First-principles data

formula & symmetry & case & functional & remark & result \\
\hline
Ba8BiCa7GdMo7O48Sr8 & P1 & - & r2SCAN & the magnetic order is undecided & net magnetization 0.09 μB per atom \\
(102)-oriented GeOs5Ti4 surface & P21/m & - & r2SCAN & - & vacuum work function 4.13 eV \\
As3BiO9 & P-3m1 & - & r2SCAN & - & atomic volume 12.2 Å³/atom \\
GaLiN4Sr2Zn2 & P21 & - & r2SCAN & - & atomic volume 13.2 Å³/atom \\
Cd5HgLi12S12 & P-42m & - & r2SCAN+rVV10 & - & net magnetization 0.00 μB per atom \\
Cl8GeH8S8Zn7 & P1 & - & HSE06 & - & theoretical smallest direct band-gap energy E_g,dir 4.52 eV; theoretical E_g^SOC 4.43 eV \\
C3Hf2N2TiZr2 & C2/m & isolated Cu impurity & r2SCAN & - & dilute heat of solution of Cu 2.48 eV; enthalpy of solution of Cu at saturation 2.48 eV; volume change per Cu solute atom 8.3 Å^3; ΔH_sol(saturation) − ΔH_sol(elemental reference) 0.00 eV \\
Ca7Cd4Sb4Te5 & R-3m & - & r2SCAN+rVV10 & - & atomic volume 30.3 Å³/atom \\